{"compound": "β-phase Si3N4(0001) at coverages of 6.0 NH2 nm⁻² and 6.0 NH nm⁻²", "system": "reaction N-H* + N-Ti(NMe2)3* → (N)2Ti(NMe2)2* + HNMe2 (later ligand exchange; following N-H* + Ti(NMe2)4 → N-Ti(NMe2)3* + HNMe2; the grafted Ti is bonded to one NH of the surface), lateral cell size 1.50 nm²", "method": "r2SCAN+rVV10", "remark": "this method missed its lab check on barriers; may be largely strain", "E_a [eV]": 1.15, "reverse energy barrier from the product state before desorption [eV]": 0.87}
{"compound": "gas-phase dissociation MoCl5(hmds)⁺ (rearranged) → MoCl5⁺ + hmds", "system": "hmds: bis(trimethylsilyl)amido", "method": "ωB97M-V//ωB97X-D3(BJ)", "remark": "not checked against measurements; the ion is at best metastable", "E_diss at 0 K [eV]": 3.26}
{"compound": "alpha-quartz GeO2", "space_group": "P3121", "system": "H(i) defect, μ_tot(q = 0) = 1 μB, μ_tot(q = -1) = 0 μB", "method": "HSE06", "remark": "one charge is never the lowest (negative U); one vibration describes it poorly; from an extrapolated curve; such barriers missed their lab check, and real ones can be far lower", "classical hole capture barrier at charge -1 from the configuration coordinate diagram [eV]": 1.09}
{"compound": "α-quartz SiO2", "space_group": "P3221", "system": "Na(i)–Sn(Si) pair, charge 0, spin 1/2, about C1 symmetry, nucleus: Si with 4 O at 1.60 to 1.63 Å, 3.11 Å from the atom with the most spin", "method": "r2SCAN on HSE06 geometries", "∫(ρ↑ − ρ↓) dV over the atom's Voronoi cell [electrons]": 0.000}
{"compound": "bare GaAs(110)", "system": "reaction Si2H6(g) → SiH3* + SiH3* (dissociative adsorption; SiH3 goes to the Ga atom and SiH3 to the As atom) at two bonded surface atoms (bare Ga and bare As), lateral cell area of 1.35 nm²", "method": "rev-vdW-DF2//r2SCAN+rVV10", "remark": "r2SCAN+rVV10 missed its lab check on barriers", "activation energy from the adsorbed state [eV]": 1.26, "saddle-point energy relative to the separated reactants [eV]": 0.88, "reverse activation barrier E_a(rev) [eV]": 1.75, "overall energy barrier (largest rise from any state to a later one) [eV]": 1.26}
{"compound": "reaction Ni(iPr-dad)* → Ni* + iPr-dad* on Al-terminated NiAl(100)", "system": "iPr-dad: 1,4-diisopropyl-1,4-diazabutadiene", "method": "RPBE//rev-vdW-DF2", "remark": "the saddle has no imaginary mode on a rigid slab; the barrier may be too low, as DFT didn't follow the whole path; an earlier saddle may be higher", "activation barrier relative to the adsorbed reactant [eV]": 0.84}
{"compound": "self-supporting (101)-cut sheet of tetragonal anatase (I41/amd) TiO2 made up of 6 layers of cations", "system": "2×1 cell, bare, Al–F codoped (1 Al for Ti, 1 F for O) per 39 Å² cell, dopants in the outermost cation layer", "method": "r2SCAN+rVV10", "remark": "not checked against measurements", "solution energy (taking up corundum and HF and giving off rutile TiO2 and H2O) [eV per Al]": -0.622, "Δ(E_vac,near − E_vac,far) on doping (faces near to and far from the dopants) [eV]": 0.09}
{"compound": "reaction RhO(Cp)* → Rh(Cp)* + O* on Rh(100)", "method": "harmonic transition-state theory on RPBE//rev-vdW-DF2", "remark": "a bond is so stretched that an adsorbate may be little more than its pieces; the barrier may be far too high, as the path may not begin at the reactant's lowest pose", "log10(k_1/s⁻¹), forward step, T = 200 °C": 4.0, "log10(k_1/s⁻¹), forward step, T = 300 °C": 5.5, "log10(k_1/s⁻¹), forward step, T = 400 °C": 6.5}
{"compound": "interstitial H near the interface of HfO2/SiO2 on Si0.75Ge0.25(001) strained to Si", "system": "1.4 Å into the amorphous SiO2 from interface 4, the lower (001) face of Si0.75Ge0.25 against SiO2, bonded to 1 Si at charge +1, bonded to 1 Si at charge -1, Fermi level at the VBM of Si0.75Ge0.25, against H2 molecules", "method": "HSE06", "remark": "one site in one model; its rebonding leaves an atom further out short of a bond; not checked against measurements", "defect formation energy E_f for q = +1 [eV]": 0.89, "defect formation energy E_f for q = 0 [eV]": 1.08, "defect formation energy E_f for q = -1 [eV]": 1.78}
{"compound": "bare Ge(100), with buckled dimers (p(2×2))", "system": "Cl atom (bonded to Ta, and to Ge of the surface) of intact adsorbed TaCl5, coverage 0.78 per nm²", "method": "PBEsol ΔSCF on r2SCAN+rVV10 geometries", "remark": "its lab check passed, but had no case like this", "BE(Cl 2p3/2) relative to E_vac of the surface prior to adsorption (single-line experimental calibration) [eV]": 203.62}
{"compound": "fluorinated ZnO(10-10) (wurtzite) with F at 11.9 per nm²", "system": "surface O atom (bonded to 4 Zn; 1.7 Å below the adsorbate-free surface's top heavy atom) beside reacted B2H6 (rearranged), 0.75 nm⁻² coverage", "method": "r2SCAN ΔSCF on r2SCAN+rVV10 geometries", "remark": "its lab check passed, but had no case like this; the surface is metastable, as it has a lower form; other products may be lower", "BE(O 1s) relative to E_vac of the surface prior to adsorption (single-line experimental calibration) [eV]": 537.09, "O 1s chemical shift referenced to the substrate's own O 1s line [eV]": -0.08, "O 1s XPS shift due to initial-state effects, measured from the substrate's own peak [eV]": -0.38, "final-state contribution to the O 1s core-level shift relative to the substrate peak [eV]": 0.30}
{"compound": "hydroxylated monoclinic HfO2(-111), with 2.3 terminal OH and 2.3 bridging OH per nm²", "system": "C atom (in C2H6Al; bonded to 3 H and Al) of the adsorbed product of the step O-H* + AlMe3 → O-AlMe2* + CH4, coverage 0.76 per nm²", "method": "PBEsol ΔSCF on r2SCAN+rVV10 geometries", "remark": "not checked against measurements; the product may have lower forms", "C 1s BE shift from the vapor-phase AlMe3 value for C with bonds to 3 H and Al [eV]": -1.10}
{"compound": "a 4-atom Nb cluster on Si(111), with one CH3 on each top Si atom", "system": "unreacted with the surface", "method": "r2SCAN+rVV10", "remark": "this method missed its lab check; may include a change of the surface itself; rests on an intact structure that is metastable against reacting with the surface", "total energy difference, heaped or upright configuration minus flat-lying configuration [eV]": -0.07}
{"compound": "amorphous 5:1:6 indium-gallium-zinc oxide", "system": "In atom (bonded to 4 O; to 5 O without the defect; 2.37 Å from the defect) at an O vacancy (charge 0; the missing O was bonded to 2 In and 1 Ga; nearest metals In at 1.6 Å, Ga at 1.7 Å, In at 2.4 Å, Zn at 3.3 Å and In at 3.6 Å)", "method": "LAK on r2SCAN geometries", "remark": "such values missed their lab check, which had only other elements; a learned potential made the glass; it may ionize in a larger cell", "indium-115 quadrupolar coupling C_Q [MHz]": -224}
{"compound": "Al2SiO5 glass", "system": "reaction Al-O + HCl → Al-Cl + H-O of one molecule with one Al-O bond, one bond selected for low TS and product energies, r = 1.7 Å, CN(attacked Al) = 4 O, CN(leaving O) = 2 Al, angle at the leaving atom 126°", "method": "PBE0-D3(BJ) on r2SCAN+rVV10 geometries", "remark": "the same calculation in r2SCAN+rVV10 missed its lab check on reaction energies; a learned potential made the glass; other bonds change too; the search is unsure in glasses with a metal; the molecule falls apart with no barrier; the attacked bond doesn't fully break", "reaction energy ΔE referenced to the isolated molecule and the bare glass, negative if favorable [eV]": -1.20}
{"compound": "amorphous GaZnO_x (Ga/Zn = 1/5)", "system": "O atom (bonded to 1 Ga and 3 Zn; 2.72 Å from the defect) at an O vacancy (charge 0; the missing O was bonded to 2 Ga and 1 Zn; nearest metals Ga at 1.6 Å, Ga at 1.8 Å, Zn at 2.5 Å, Zn at 3.0 Å and Zn at 3.4 Å)", "method": "r2SCAN", "remark": "not checked against measurements; a learned potential made the glass; with the core hole its sign may differ", "O 1s binding energy shift in the initial-state approximation, relative to the O mean in the pristine film [eV]": 0.57, "initial-state O 1s core-level binding energy shift relative to the same atom in the defect-free structure [eV]": 0.01}
{"compound": "a Ga dangling bond (backed by two As and one O) with added NH2 near the interface of Al2O3 on cation-terminated In0.5Ga0.5As(001)", "system": "0.4 Å into the In0.5Ga0.5As from interface 1, the upper cation-terminated (001) face of In0.5Ga0.5As against Al2O3", "method": "r2SCAN", "remark": "one site in one model; the site was built around H, so may be tight; a lower structure may be missing; not checked against measurements", "passivation reaction energy (exothermic negative), exchanging atoms with N2 and H2 gas molecules, Fermi level at mid-gap of In0.5Ga0.5As [eV]": -1.44, "ΔE_pass for NH3 → 1/2 H2 passivation (exothermic < 0), E_F at midgap of In0.5Ga0.5As [eV]": -0.45}
{"compound": "V_O–2F complex near the a-Al2O3/monolayer MoS2 interface", "system": "1.5 Å into the a-Al2O3 from interface 1", "method": "HSE06+D3(BJ)", "remark": "one site in one model; not checked against measurements", "binding energy of 2 F relative to free atoms (positive = bound), in charge state 0 before and after [eV]": 12.46}
{"compound": "the aqueous cleavage of the Si-Si bond of SiH(SiH3)F-SiH3 (a cluster model of silicon) by water (helped by NH3)", "system": "3 further explicit waters, etchant at 1 mol/L, associative path", "method": "ωB97M-V/SMD//B3LYP-D4", "remark": "this method missed its lab check", "contribution of the gas-phase electronic energy to Δ‡G at T = 25 °C [kJ/mol]": 49.0, "continuum solvation contribution to the Gibbs energy of activation at 25 °C [kJ/mol]": -59.2, "zero-point correction to the Gibbs free energy barrier at 25 °C [kJ/mol]": 6.0, "ΔH‡_thermal (25 °C, excl. ZPE) [kJ/mol]": 0.2, "entropic contribution (−TΔS‡) to the Gibbs free energy of activation at 25 °C [kJ/mol]": 51.7}
{"compound": "SiI2OCH3* → CH3O* + SiI2* on the Si-terminated ZrSi2(021) surface (c < a < b)", "method": "harmonic transition-state theory on optB88-vdW//rev-vdW-DF2", "remark": "the same calculation in rev-vdW-DF2 missed its lab check on barriers; a lower path, on which other bonds change too, may exist", "log10(k_1/s⁻¹), forward step, T = 200 °C": 2.9, "log10(k_1/s⁻¹), forward step, T = 300 °C": 4.7, "log10(k_1/s⁻¹), forward step, T = 400 °C": 5.9, "log10 of the reverse rate constant in s⁻¹ at 300 °C, per site at unit coverages": 1.8}
{"compound": "AbC BaC-stacked SnSSe on ZrSe2, with SnSSe ordered Se-Sn-S from the bottom", "system": "atomic planes listed from the bottom, A/B/C for anions, layers strained to share one in-plane unit cell", "method": "r2SCAN+rVV10", "remark": "not checked against measurements", "valence band edge E_v at the zone centre relative to the vacuum above the top surface [eV]": -6.257, "layer 1 contribution to the VBM (layers counted from the bottom) [%]": 99, "layer 2 contribution to the VBM (layers counted from the bottom) [%]": 1, "vacuum-aligned CBM at M (top-side vacuum reference) [eV]": -5.599, "contribution of layer 1 from the bottom to the conduction band minimum [%]": 74, "contribution of layer 2 from the bottom to the conduction band minimum [%]": 26}
{"compound": "the aqueous oxidation of the Si-Si bond of Si(OH)-Si at a corner of a ten-atom cage cut from silicon and capped with H, as on a (111) face (a cluster model of silicon) by H2O2 with HCl", "system": "3 further explicit waters, etchant at 1 mol/L, its parts already together, multistep oxidation", "method": "LC-ωPBE-D3(BJ)/SMD//B3LYP-D4", "remark": "this method missed its lab check; the change with temperature is unreliable", "log10 of the reaction rate per bond in 1/s from the Eyring equation at 80 °C with the preassociated etchant complex at 1 M": -8.9}
{"compound": "Ni(PF3)4 on Ni/Si-terminated NiSi(111) with 3.9 preadsorbed I atoms/nm²", "system": "lateral cell area: 1.54 nm²", "method": "rev-vdW-DF2", "remark": "this method missed its lab check on clean surfaces", "E_ads (negative if bound) [eV]": -0.54, "shift in adsorption energy vs. the clean surface (positive if weaker) [eV]": -0.01}
{"compound": "α-Al2O3", "space_group": "R-3c", "system": "Si(Al)–C(O) pair, charge +1, spin 1, about C1 symmetry, nucleus: O with 4 Al at 1.85 to 1.99 Å, 2.66 Å from the atom with the most spin", "method": "r2SCAN on HSE06 geometries", "C_Q(¹⁷O) [MHz]": 2.07, "∫(ρ↑ − ρ↓) dV over the atom's Voronoi cell [electrons]": 0.051}